{"formula": "CsInF4", "sg": "#123", "xc": "hybrid DFT (HSE06)", "calculated least direct gap [eV]": 7.17}
{"formula": "Te2BrCl", "sg": "C2/m", "xc": "HSE06+D3", "calculated least direct gap [eV]": 1.56, "density [g/cm³]": 5.05}